| Compound | System | Functional | Remark | Result |
|---|---|---|---|---|
| Ir Σ3 (112)[1-10] symmetric tilt grain boundary (fcc) | 0 K tensile test along the boundary normal without Poisson contraction, 32-site bicrystal, smallest width 2.7 Å, boundary separation 13 Å, cutoff energy 450 eV, strain referenced to the pristine bicrystal length, tensile positive | DFT (PBEsol) | not fully relaxed | normal stress σ at a strain of 15% 26.4 GPa; normal stress σ at a strain of 18% 26.1 GPa; normal stress σ at a strain of 21% 25.1 GPa |
| zincite (ZnO) | O-site B, q = +3, B relaxed off-site to a vacancy–interstitial-like geometry, no electron–phonon scattering, defect density 1e20 cm⁻³ | PBEsol (partly with r2SCAN force constants) + T-matrix and Boltzmann transport | the same calculation in r2SCAN missed its lab check on dopants that give free carriers; the defect's scattering is probably a little low; from a small supercell, whose images affect the defect strongly; the force constants are rough | 300 K lattice thermal conductivity k⊥c 18.2 W m-1 K-1; lattice contribution to the thermal conductivity in the c direction at 300 K 18.6 W m-1 K-1 |
| the first transition state in the aqueous cleavage of the Si-O bond of Si(OSiH3)(OH)2-OSiH3 (a cluster model of SiO2) by HF2⁻ | 4 further explicit waters, etchant at 1 mol/L, associative path; at this point: Si-F forms and H transfer | ωB97M-V/SMD//B3LYP-D4 | - | Wiberg bond index of the Si–O bond to the leaving group 0.63; central Si atomic charge (IAO) 1.89 e; net atomic charge of the leaving O from IAO population analysis -1.03 e; Wiberg bond index of the forming Si–F bond 0.26 |
| post-reaction complex for the gas-phase ligand metathesis RuHCl(CO)3 + SiH4 → RuH2(CO)3 + SiH3Cl | total electron spin 0 | r2SCAN-D4//ωB97X-D3(BJ) | not checked against measurements | 298 K enthalpy referenced to the isolated reactants -91.6 kJ mol⁻¹ |